* dissociation of gaseous WH2Cl3⁺ into WHCl3 and H⁺: ωB97M-V//ωB97X-D3(BJ) (remark: not checked against measurements) ΔE of dissociation at 0 K 7.25 eV
* the gas-phase dissociation SiBrI3⁺ (rearranged) → SiI3⁺ + Br: ωB97M-V//ωB97X-D3(BJ) (remark: not checked against measurements) ΔE of dissociation at 0 K 1.54 eV
* the gas-phase dissociation CF3CH=CHF⁺ → CHFCHCF2 + F⁺, parent molecule: (E)-1,3,3,3-tetrafluoropropene: ωB97M-V//ωB97X-D3(BJ) (remark: not checked against measurements) ΔE of dissociation at 0 K 11.71 eV
* dissociation of gaseous Te(CF3)Cl⁺ into Te(CF3) and Cl⁺: ωB97M-V//ωB97X-D3(BJ) (remark: not checked against measurements) ΔE of dissociation at 0 K 6.44 eV